Calculated properties

## D019 Ti₃Ga (P6₃/mmc), -0.75% biaxial strain parallel to (0001)
PET-OMat-S (machine-learned potential) results
energy difference ΔE with respect to the unstrained lattice: 1.477 meV per atom
mean biaxial stress (tension positive): -1.986 GPa